Relaxed structures from a DFT study of cyclo[CH2CH2CH2CH2CH2CH2CH2CH2] adsorbed on Al/Cu-terminated η2-CuAl(001) (axes b < c < a)

They can include metastable forms and reference structures, such as a clean host or a free molecule. Learned potentials proposed many of the starting structures, and made any amorphous part.

A slab (Al60C8Cu55H16), relaxed in rev-vdW-DF2 with the first 80 atoms held:
139
Lattice="11.861 0 0 -5.7262 10.3872 0 0 0 30" pbc="T T F"
Al 3.222 1.439 6
Cu 5.719 1.651 6.026
Al -0.295 3.516 6
Cu 2.202 3.728 6.026
Al 8.048 5.594 6
Cu -1.315 5.806 6.026
Al 4.531 7.671 6
Cu 7.028 7.883 6.026
Al 1.013 9.749 6
Cu 3.511 9.961 6.026
Al 8.217 1.863 6.053
Al 4.699 3.94 6.053
Al 1.182 6.018 6.053
Al -2.335 8.095 6.053
Al 6.008 10.173 6.053
Cu 1.074 1.818 7.314
Cu 9.417 3.895 7.314
Cu 5.9 5.973 7.314
Cu 2.382 8.05 7.314
Cu -1.135 10.128 7.314
Cu 10.333 1.429 7.399
Cu 6.815 3.507 7.399
Cu 3.298 5.584 7.399
Cu -0.219 7.662 7.399
Cu -3.737 9.739 7.399
Al 5.745 1.694 8.638
Al 2.228 3.772 8.638
Al -1.29 5.849 8.638
Al 7.054 7.926 8.638
Al 3.536 10.004 8.638
Al 2.954 0.985 8.86
Al -0.563 3.063 8.86
Al 7.78 5.14 8.86
Al 4.263 7.217 8.86
Al 0.745 9.295 8.86
Al 0.163 0.276 9.083
Al 8.507 2.353 9.083
Al 4.989 4.431 9.083
Al 1.472 6.508 9.083
Al -2.046 8.586 9.083
Cu 7.436 0.541 10.321
Cu 3.919 2.618 10.321
Cu 0.401 4.696 10.321
Cu -3.116 6.773 10.321
Cu 5.227 8.851 10.321
Cu 4.834 0.152 10.406
Cu 1.317 2.229 10.406
Cu -2.201 4.307 10.406
Cu 6.143 6.384 10.406
Cu 2.625 8.462 10.406
Al 9.552 0.107 11.668
Cu 0.189 0.319 11.694
Al 2.686 0.531 11.72
Al 6.035 2.185 11.668
Cu 8.532 2.397 11.694
Al -0.832 2.608 11.72
Al 2.517 4.262 11.668
Cu 5.015 4.474 11.694
Al 7.512 4.686 11.72
Al -1 6.34 11.668
Cu 1.497 6.551 11.694
Al 3.995 6.763 11.72
Al -4.518 8.417 11.668
Cu -2.02 8.629 11.694
Al 0.477 8.841 11.72
Cu 7.404 0.486 12.982
Cu 3.886 2.564 12.982
Cu 0.369 4.641 12.982
Cu -3.148 6.718 12.982
Cu 5.195 8.796 12.982
Cu 4.802 0.097 13.067
Cu 1.284 2.175 13.067
Cu -2.233 4.252 13.067
Cu 6.111 6.33 13.067
Cu 2.593 8.407 13.067
Al 0.214 0.362 14.305
Al 8.557 2.44 14.305
Al 5.04 4.517 14.305
Al 1.523 6.595 14.305
Al -1.995 8.672 14.305
Al 5.787 1.765 14.525
Al 2.266 3.836 14.536
Al -1.252 5.913 14.539
Al 7.093 7.992 14.536
Al 3.576 10.07 14.533
Al 2.986 1.038 14.76
Al -0.529 3.116 14.76
Al 7.81 5.194 14.757
Al 4.295 7.274 14.765
Al 0.777 9.351 14.762
Cu 10.255 1.294 16.073
Cu 6.736 3.37 16.076
Cu 3.218 5.451 16.074
Cu -0.297 7.528 16.076
Cu -3.816 9.605 16.074
Cu 7.698 0.983 16.18
Cu 4.179 3.062 16.181
Cu 0.666 5.139 16.183
Cu -2.852 7.217 16.188
Cu 5.489 9.294 16.183
Al 0.59 1.001 17.126
Al 8.938 3.073 17.124
Al 5.417 5.158 17.116
Al 1.901 7.233 17.127
Al -1.62 9.306 17.133
Cu 3.047 1.147 17.268
Al 5.515 1.307 17.292
Cu -0.463 3.225 17.27
Al 2.007 3.393 17.321
Cu 7.878 5.301 17.265
Al -1.51 5.467 17.317
Cu 4.36 7.38 17.276
Al 6.83 7.548 17.316
Cu 0.842 9.457 17.274
Al 3.313 9.624 17.311
H 6.059 2.608 19.53
H 8.198 2.569 19.49
H 7.778 4.728 19.834
H 9.49 1.447 19.909
H 7.402 0.358 20.231
H 5.335 4.88 20.264
C 8.685 2.061 20.353
H 4.63 2.631 20.547
C 5.721 2.786 20.573
H -1.764 3.638 20.628
C 5.963 4.259 20.931
C 7.394 4.808 20.871
C 7.667 1.115 20.992
H 7.329 5.892 21.063
C 9.337 3.12 21.241
C 6.36 1.743 21.509
H 5.646 0.919 21.67
H 8.156 0.561 21.813
C 8.408 4.184 21.851
H 5.566 4.43 21.95
H 9.893 2.616 22.052
H 9.052 4.982 22.256
H 6.514 2.194 22.502
H 7.872 3.773 22.722

A slab (Al60C8Cu55H16), relaxed in rev-vdW-DF2 with the first 80 atoms held:
139
Lattice="11.861 0 0 -5.7262 10.3872 0 0 0 30" pbc="T T F"
Al 3.222 1.439 6
Cu 5.719 1.651 6.026
Al -0.295 3.516 6
Cu 2.202 3.728 6.026
Al 8.048 5.594 6
Cu -1.315 5.806 6.026
Al 4.531 7.671 6
Cu 7.028 7.883 6.026
Al 1.013 9.749 6
Cu 3.511 9.961 6.026
Al 8.217 1.863 6.053
Al 4.699 3.94 6.053
Al 1.182 6.018 6.053
Al -2.335 8.095 6.053
Al 6.008 10.173 6.053
Cu 1.074 1.818 7.314
Cu 9.417 3.895 7.314
Cu 5.9 5.973 7.314
Cu 2.382 8.05 7.314
Cu -1.135 10.128 7.314
Cu 10.333 1.429 7.399
Cu 6.815 3.507 7.399
Cu 3.298 5.584 7.399
Cu -0.219 7.662 7.399
Cu -3.737 9.739 7.399
Al 5.745 1.694 8.638
Al 2.228 3.772 8.638
Al -1.29 5.849 8.638
Al 7.054 7.926 8.638
Al 3.536 10.004 8.638
Al 2.954 0.985 8.86
Al -0.563 3.063 8.86
Al 7.78 5.14 8.86
Al 4.263 7.217 8.86
Al 0.745 9.295 8.86
Al 0.163 0.276 9.083
Al 8.507 2.353 9.083
Al 4.989 4.431 9.083
Al 1.472 6.508 9.083
Al -2.046 8.586 9.083
Cu 7.436 0.541 10.321
Cu 3.919 2.618 10.321
Cu 0.401 4.696 10.321
Cu -3.116 6.773 10.321
Cu 5.227 8.851 10.321
Cu 4.834 0.152 10.406
Cu 1.317 2.229 10.406
Cu -2.201 4.307 10.406
Cu 6.143 6.384 10.406
Cu 2.625 8.462 10.406
Al 9.552 0.107 11.668
Cu 0.189 0.319 11.694
Al 2.686 0.531 11.72
Al 6.035 2.185 11.668
Cu 8.532 2.397 11.694
Al -0.832 2.608 11.72
Al 2.517 4.262 11.668
Cu 5.015 4.474 11.694
Al 7.512 4.686 11.72
Al -1 6.34 11.668
Cu 1.497 6.551 11.694
Al 3.995 6.763 11.72
Al -4.518 8.417 11.668
Cu -2.02 8.629 11.694
Al 0.477 8.841 11.72
Cu 7.404 0.486 12.982
Cu 3.886 2.564 12.982
Cu 0.369 4.641 12.982
Cu -3.148 6.718 12.982
Cu 5.195 8.796 12.982
Cu 4.802 0.097 13.067
Cu 1.284 2.175 13.067
Cu -2.233 4.252 13.067
Cu 6.111 6.33 13.067
Cu 2.593 8.407 13.067
Al 0.214 0.362 14.305
Al 8.557 2.44 14.305
Al 5.04 4.517 14.305
Al 1.523 6.595 14.305
Al -1.995 8.672 14.305
Al 5.784 1.761 14.534
Al 2.265 3.838 14.537
Al -1.248 5.919 14.528
Al 7.091 7.992 14.536
Al 3.574 10.069 14.539
Al 2.986 1.041 14.765
Al -0.533 3.121 14.763
Al 7.814 5.194 14.761
Al 4.296 7.271 14.76
Al 0.776 9.35 14.754
Cu 10.254 1.298 16.076
Cu 6.735 3.376 16.073
Cu 3.217 5.452 16.077
Cu -0.298 7.528 16.074
Cu -3.819 9.607 16.076
Cu 7.7 0.989 16.184
Cu 4.178 3.065 16.182
Cu 0.663 5.143 16.186
Cu -2.857 7.218 16.177
Cu 5.49 9.296 16.182
Al 0.592 1.005 17.125
Al 8.931 3.078 17.129
Al 5.415 5.16 17.126
Al 1.9 7.235 17.13
Al -1.616 9.319 17.109
Cu 3.05 1.152 17.275
Al 5.521 1.324 17.312
Cu -0.467 3.228 17.274
Al 2.004 3.397 17.321
Cu 7.873 5.305 17.27
Al -1.521 5.467 17.298
Cu 4.361 7.385 17.269
Al 6.832 7.551 17.321
Cu 0.842 9.465 17.259
Al 3.314 9.626 17.317
H 0.961 7.168 19.511
H -1.189 7.302 19.554
H 2.207 5.976 19.9
H 0.623 9.321 19.909
H 0.074 4.973 20.184
C 1.427 6.614 20.356
H -1.812 9.581 20.378
H -2.607 7.352 20.585
C -1.509 7.462 20.603
H 2.905 8.123 20.671
C 0.369 5.695 20.968
C -1.204 8.91 21.014
C 0.25 9.397 20.951
H 5.962 0.092 21.166
C 2.123 7.622 21.271
C -0.91 6.363 21.505
H -1.658 5.566 21.644
H 0.831 5.094 21.772
C 1.24 8.707 21.91
H -1.575 9.059 22.045
H 2.659 7.075 22.068
H 1.917 9.466 22.334
H -0.735 6.778 22.51
H 0.689 8.295 22.77

A slab (Al60C8Cu55H16), relaxed in rev-vdW-DF2 with the first 80 atoms held:
139
Lattice="11.861 0 0 -5.7262 10.3872 0 0 0 30" pbc="T T F"
Al 3.222 1.439 6
Cu 5.719 1.651 6.026
Al -0.295 3.516 6
Cu 2.202 3.728 6.026
Al 8.048 5.594 6
Cu -1.315 5.806 6.026
Al 4.531 7.671 6
Cu 7.028 7.883 6.026
Al 1.013 9.749 6
Cu 3.511 9.961 6.026
Al 8.217 1.863 6.053
Al 4.699 3.94 6.053
Al 1.182 6.018 6.053
Al -2.335 8.095 6.053
Al 6.008 10.173 6.053
Cu 1.074 1.818 7.314
Cu 9.417 3.895 7.314
Cu 5.9 5.973 7.314
Cu 2.382 8.05 7.314
Cu -1.135 10.128 7.314
Cu 10.333 1.429 7.399
Cu 6.815 3.507 7.399
Cu 3.298 5.584 7.399
Cu -0.219 7.662 7.399
Cu -3.737 9.739 7.399
Al 5.745 1.694 8.638
Al 2.228 3.772 8.638
Al -1.29 5.849 8.638
Al 7.054 7.926 8.638
Al 3.536 10.004 8.638
Al 2.954 0.985 8.86
Al -0.563 3.063 8.86
Al 7.78 5.14 8.86
Al 4.263 7.217 8.86
Al 0.745 9.295 8.86
Al 0.163 0.276 9.083
Al 8.507 2.353 9.083
Al 4.989 4.431 9.083
Al 1.472 6.508 9.083
Al -2.046 8.586 9.083
Cu 7.436 0.541 10.321
Cu 3.919 2.618 10.321
Cu 0.401 4.696 10.321
Cu -3.116 6.773 10.321
Cu 5.227 8.851 10.321
Cu 4.834 0.152 10.406
Cu 1.317 2.229 10.406
Cu -2.201 4.307 10.406
Cu 6.143 6.384 10.406
Cu 2.625 8.462 10.406
Al 9.552 0.107 11.668
Cu 0.189 0.319 11.694
Al 2.686 0.531 11.72
Al 6.035 2.185 11.668
Cu 8.532 2.397 11.694
Al -0.832 2.608 11.72
Al 2.517 4.262 11.668
Cu 5.015 4.474 11.694
Al 7.512 4.686 11.72
Al -1 6.34 11.668
Cu 1.497 6.551 11.694
Al 3.995 6.763 11.72
Al -4.518 8.417 11.668
Cu -2.02 8.629 11.694
Al 0.477 8.841 11.72
Cu 7.404 0.486 12.982
Cu 3.886 2.564 12.982
Cu 0.369 4.641 12.982
Cu -3.148 6.718 12.982
Cu 5.195 8.796 12.982
Cu 4.802 0.097 13.067
Cu 1.284 2.175 13.067
Cu -2.233 4.252 13.067
Cu 6.111 6.33 13.067
Cu 2.593 8.407 13.067
Al 0.214 0.362 14.305
Al 8.557 2.44 14.305
Al 5.04 4.517 14.305
Al 1.523 6.595 14.305
Al -1.995 8.672 14.305
Al 5.785 1.76 14.535
Al 2.266 3.836 14.535
Al -1.251 5.915 14.536
Al 7.095 7.998 14.527
Al 3.578 10.074 14.53
Al 2.987 1.037 14.759
Al -0.534 3.117 14.759
Al 7.812 5.197 14.764
Al 4.295 7.271 14.755
Al 0.779 9.35 14.764
Cu 10.253 1.294 16.08
Cu 6.738 3.373 16.074
Cu 3.218 5.45 16.071
Cu -0.3 7.529 16.074
Cu -3.817 9.603 16.08
Cu 7.697 0.985 16.187
Cu 4.183 3.062 16.182
Cu 0.662 5.142 16.182
Cu -2.854 7.216 16.186
Cu 5.49 9.296 16.188
Al 0.595 1.007 17.12
Al 8.934 3.076 17.131
Al 5.415 5.151 17.129
Al 1.896 7.23 17.128
Al -1.619 9.309 17.131
Cu 3.055 1.149 17.265
Al 5.522 1.314 17.319
Cu -0.469 3.23 17.266
Al 2.003 3.392 17.309
Cu 7.876 5.3 17.275
Al -1.515 5.471 17.318
Cu 4.355 7.375 17.261
Al 6.825 7.539 17.296
Cu 0.839 9.457 17.275
Al 3.308 9.619 17.301
H 0.272 0.438 19.661
H 6.713 8.677 19.728
H 4.352 10.096 19.794
H 1.148 1.869 20.177
H 4.5 7.65 20.215
C 0.622 0.981 20.567
H -3.234 10.344 20.596
H -1.159 2.151 20.682
H 6.774 7.265 20.775
C 6.466 8.324 20.752
C 4.203 9.689 20.816
C 4.943 8.351 20.947
H 3.124 9.467 20.883
C 1.646 0.11 21.292
C -0.6 1.465 21.347
C -4.556 9.116 21.775
C 10.285 0.388 21.851
H 4.717 7.929 21.944
H -3.658 8.531 22.033
H 2.058 0.672 22.149
H 9.363 0.902 22.166
H -0.264 2.079 22.201
H 6.737 9.21 22.714
H 4.953 10.295 22.761

A slab (Al60C8Cu55H16), relaxed in rev-vdW-DF2 with the first 80 atoms held:
139
Lattice="11.861 0 0 -5.7262 10.3872 0 0 0 30" pbc="T T F"
Al 3.222 1.439 6
Cu 5.719 1.651 6.026
Al -0.295 3.516 6
Cu 2.202 3.728 6.026
Al 8.048 5.594 6
Cu -1.315 5.806 6.026
Al 4.531 7.671 6
Cu 7.028 7.883 6.026
Al 1.013 9.749 6
Cu 3.511 9.961 6.026
Al 8.217 1.863 6.053
Al 4.699 3.94 6.053
Al 1.182 6.018 6.053
Al -2.335 8.095 6.053
Al 6.008 10.173 6.053
Cu 1.074 1.818 7.314
Cu 9.417 3.895 7.314
Cu 5.9 5.973 7.314
Cu 2.382 8.05 7.314
Cu -1.135 10.128 7.314
Cu 10.333 1.429 7.399
Cu 6.815 3.507 7.399
Cu 3.298 5.584 7.399
Cu -0.219 7.662 7.399
Cu -3.737 9.739 7.399
Al 5.745 1.694 8.638
Al 2.228 3.772 8.638
Al -1.29 5.849 8.638
Al 7.054 7.926 8.638
Al 3.536 10.004 8.638
Al 2.954 0.985 8.86
Al -0.563 3.063 8.86
Al 7.78 5.14 8.86
Al 4.263 7.217 8.86
Al 0.745 9.295 8.86
Al 0.163 0.276 9.083
Al 8.507 2.353 9.083
Al 4.989 4.431 9.083
Al 1.472 6.508 9.083
Al -2.046 8.586 9.083
Cu 7.436 0.541 10.321
Cu 3.919 2.618 10.321
Cu 0.401 4.696 10.321
Cu -3.116 6.773 10.321
Cu 5.227 8.851 10.321
Cu 4.834 0.152 10.406
Cu 1.317 2.229 10.406
Cu -2.201 4.307 10.406
Cu 6.143 6.384 10.406
Cu 2.625 8.462 10.406
Al 9.552 0.107 11.668
Cu 0.189 0.319 11.694
Al 2.686 0.531 11.72
Al 6.035 2.185 11.668
Cu 8.532 2.397 11.694
Al -0.832 2.608 11.72
Al 2.517 4.262 11.668
Cu 5.015 4.474 11.694
Al 7.512 4.686 11.72
Al -1 6.34 11.668
Cu 1.497 6.551 11.694
Al 3.995 6.763 11.72
Al -4.518 8.417 11.668
Cu -2.02 8.629 11.694
Al 0.477 8.841 11.72
Cu 7.404 0.486 12.982
Cu 3.886 2.564 12.982
Cu 0.369 4.641 12.982
Cu -3.148 6.718 12.982
Cu 5.195 8.796 12.982
Cu 4.802 0.097 13.067
Cu 1.284 2.175 13.067
Cu -2.233 4.252 13.067
Cu 6.111 6.33 13.067
Cu 2.593 8.407 13.067
Al 0.214 0.362 14.305
Al 8.557 2.44 14.305
Al 5.04 4.517 14.305
Al 1.523 6.595 14.305
Al -1.995 8.672 14.305
Al 5.786 1.763 14.527
Al 2.267 3.836 14.538
Al -1.251 5.914 14.537
Al 7.091 7.991 14.538
Al 3.574 10.069 14.537
Al 7.811 5.192 14.749
Al 2.987 1.04 14.761
Al -0.529 3.117 14.764
Al 4.294 7.274 14.764
Al 0.777 9.352 14.763
Cu 10.254 1.295 16.079
Cu 6.736 3.372 16.071
Cu 3.22 5.45 16.078
Cu -0.295 7.528 16.074
Cu -3.817 9.607 16.075
Cu 7.699 0.983 16.18
Cu 4.182 3.063 16.183
Cu 0.666 5.139 16.183
Cu -2.851 7.223 16.183
Cu 5.488 9.295 16.183
Al 0.592 1.004 17.125
Al 8.938 3.084 17.115
Al 5.42 5.159 17.121
Al 1.903 7.234 17.127
Al -1.617 9.31 17.128
Cu 7.882 5.311 17.249
Cu 3.049 1.149 17.269
Al 5.519 1.309 17.298
Cu -0.466 3.228 17.275
Al 2.007 3.394 17.322
Al -1.509 5.474 17.314
Cu 4.361 7.381 17.277
Al 6.83 7.551 17.318
Cu 0.844 9.458 17.275
Al 3.313 9.628 17.323
H 7.822 2.77 19.486
H 6.18 4.181 19.535
H 4.454 4.15 19.894
H 5.278 1.933 20.004
H 7.908 5.432 20.066
H -2.021 3.898 20.448
C 5.452 4.032 20.358
H 8.866 1.737 20.454
C 8.152 2.574 20.529
C 5.564 2.59 20.851
H 5.43 6.108 20.858
C 8.925 3.789 21.059
C 8.215 5.149 21.092
H 6.913 1.02 21.394
C 6.937 2.121 21.365
C 5.631 5.155 21.381
H -2.89 5.899 21.38
H 4.801 2.406 21.629
H 9.274 3.552 22.082
C 7.011 5.259 22.051
H 4.854 5.066 22.161
H 7.084 2.439 22.41
H 7.049 6.232 22.567
H 7.108 4.503 22.847

A slab (Al60C8Cu55H16), relaxed in rev-vdW-DF2 with the first 80 atoms held:
139
Lattice="11.861 0 0 -5.7262 10.3872 0 0 0 30" pbc="T T F"
Al 3.222 1.439 6
Cu 5.719 1.651 6.026
Al -0.295 3.516 6
Cu 2.202 3.728 6.026
Al 8.048 5.594 6
Cu -1.315 5.806 6.026
Al 4.531 7.671 6
Cu 7.028 7.883 6.026
Al 1.013 9.749 6
Cu 3.511 9.961 6.026
Al 8.217 1.863 6.053
Al 4.699 3.94 6.053
Al 1.182 6.018 6.053
Al -2.335 8.095 6.053
Al 6.008 10.173 6.053
Cu 1.074 1.818 7.314
Cu 9.417 3.895 7.314
Cu 5.9 5.973 7.314
Cu 2.382 8.05 7.314
Cu -1.135 10.128 7.314
Cu 10.333 1.429 7.399
Cu 6.815 3.507 7.399
Cu 3.298 5.584 7.399
Cu -0.219 7.662 7.399
Cu -3.737 9.739 7.399
Al 5.745 1.694 8.638
Al 2.228 3.772 8.638
Al -1.29 5.849 8.638
Al 7.054 7.926 8.638
Al 3.536 10.004 8.638
Al 2.954 0.985 8.86
Al -0.563 3.063 8.86
Al 7.78 5.14 8.86
Al 4.263 7.217 8.86
Al 0.745 9.295 8.86
Al 0.163 0.276 9.083
Al 8.507 2.353 9.083
Al 4.989 4.431 9.083
Al 1.472 6.508 9.083
Al -2.046 8.586 9.083
Cu 7.436 0.541 10.321
Cu 3.919 2.618 10.321
Cu 0.401 4.696 10.321
Cu -3.116 6.773 10.321
Cu 5.227 8.851 10.321
Cu 4.834 0.152 10.406
Cu 1.317 2.229 10.406
Cu -2.201 4.307 10.406
Cu 6.143 6.384 10.406
Cu 2.625 8.462 10.406
Al 9.552 0.107 11.668
Cu 0.189 0.319 11.694
Al 2.686 0.531 11.72
Al 6.035 2.185 11.668
Cu 8.532 2.397 11.694
Al -0.832 2.608 11.72
Al 2.517 4.262 11.668
Cu 5.015 4.474 11.694
Al 7.512 4.686 11.72
Al -1 6.34 11.668
Cu 1.497 6.551 11.694
Al 3.995 6.763 11.72
Al -4.518 8.417 11.668
Cu -2.02 8.629 11.694
Al 0.477 8.841 11.72
Cu 7.404 0.486 12.982
Cu 3.886 2.564 12.982
Cu 0.369 4.641 12.982
Cu -3.148 6.718 12.982
Cu 5.195 8.796 12.982
Cu 4.802 0.097 13.067
Cu 1.284 2.175 13.067
Cu -2.233 4.252 13.067
Cu 6.111 6.33 13.067
Cu 2.593 8.407 13.067
Al 0.214 0.362 14.305
Al 8.557 2.44 14.305
Al 5.04 4.517 14.305
Al 1.523 6.595 14.305
Al -1.995 8.672 14.305
Al 5.789 1.766 14.523
Al 2.266 3.836 14.537
Al -1.253 5.911 14.543
Al 7.093 7.992 14.536
Al 3.576 10.071 14.532
Al 2.986 1.039 14.76
Al -0.529 3.115 14.757
Al 7.81 5.196 14.76
Al 4.295 7.273 14.764
Al 0.777 9.352 14.763
Cu 10.256 1.294 16.073
Cu 6.736 3.371 16.074
Cu 3.219 5.452 16.073
Cu -0.298 7.529 16.077
Cu -3.815 9.604 16.075
Cu 7.7 0.985 16.185
Cu 4.18 3.062 16.181
Cu 0.666 5.142 16.184
Cu -2.853 7.216 16.188
Cu 5.49 9.294 16.185
Al 0.591 1.001 17.125
Al 8.942 3.081 17.115
Al 5.416 5.155 17.121
Al 1.901 7.235 17.127
Al -1.62 9.308 17.134
Cu 3.049 1.147 17.268
Al 5.516 1.309 17.29
Cu -0.46 3.227 17.262
Al 2.009 3.393 17.32
Cu 7.877 5.302 17.272
Al -1.511 5.469 17.325
Cu 4.36 7.379 17.275
Al 6.83 7.547 17.317
Cu 0.842 9.459 17.275
Al 3.313 9.623 17.311
H 8.326 2.231 19.422
H 6.292 2.316 19.579
H 10.007 2.094 19.923
H 7.438 4.477 19.918
H 8.623 0.008 20.263
C 8.978 2.144 20.318
H 4.715 2.289 20.347
H 5.972 0.105 20.482
C 5.796 2.26 20.57
H -2.225 4.111 20.918
C 8.689 0.81 21.024
C 7.507 4.186 20.986
C 6.093 0.907 21.235
C 8.82 3.415 21.175
H 5.393 4.272 21.252
C 6.184 3.514 21.381
H 7.586 5.135 21.545
H 9.568 0.562 21.645
C 7.451 0.754 21.922
H 5.312 0.727 21.995
H 8.967 3.166 22.241
H 1.732 10.168 22.442
H 6.188 3.272 22.459
H 7.546 1.51 22.72
